Simulation summary

r2SCAN meta-GGA run on tetragonal HfPtPdCu (I-4m2, No. 119) finished: in-plane ρλ product = 18.92 10⁻¹⁶ Ω m², ρ_0 × λ (∥ c) = 9.338 10⁻¹⁶ Ω m²
r2SCAN meta-GGA run on tetragonal TiPtNiZn (I-4m2, No. 119) finished: in-plane ρλ product = 58.10 10⁻¹⁶ Ω m², ρ_0 × λ (∥ c) = 81.41 10⁻¹⁶ Ω m²